Sc3Mg7N2 (P-3m1) | r2SCAN | mass density 2.41 g/cm3 | cohesive energy Ec 3.53 eV/atom | D(EF) 0.415 per eV per atom